DFT results

Task: estimate the r2SCAN on HSE06 geometries result for Ga on Si's site next to interstitial Fe in diamond cubic Si in Fd-3m (charge +1, spin 2, about Cs symmetry, nucleus: Si with 4 Si at 2.35 to 2.42 Å and 1 Fe at 2.46 Å, 2.46 Å from the atom with the most spin, mean of 2 alike).
Answer: net spin on the atom (in its Voronoi cell) 0.058 electrons